First-principles data

Cs1 O2 Tl1 in R3̄m
functional: revTPSS
mean electron mass: 0.28 electron masses

Lu1 Po6 Rb3 Sc2 in C2/m
functional: LDA (VWN)
remark: doubtful
mean electron mass: 0.61 electron masses

Al1 Ga4 Sb5 in I4̄
functional: TASK
mean electron mass: 0.06 electron masses

S1 Se1 W1 in Pnma, two-dimensional crystal, 2L
functional: r²SCAN
remark: doubtful
mean electron mass: 0.63 electron masses